An interstitial Mg atom in B-Nb2O5 was studied in r2SCAN with HSE06 band edges + a polaron self-interaction correction (remark: a lower state may be missing; the host's gap is unsure), where its (+2/+1) double donor level above the valence band equals 3.74 eV and its (+2/+1) double donor level below the conduction band equals 0.32 eV.
Within hybrid DFT (HSE06), an interstitial Zn atom in 2H-WS2 (remark: a lower state may be missing; this method missed its lab check) is found to have a (+2/+1) double donor level above the valence band of 0.54 eV, a (+2/+1) double donor level below the conduction band of 1.05 eV, a (+1/0) donor level above the valence band of 0.92 eV and a (+1/0) donor level below the conduction band of 0.67 eV.